Calculated properties

Within DFT (r2SCAN), the (01-12) surface of SnV6O12 (space group R-3) is found to have a surface energy per unit area of 1.12 J/m².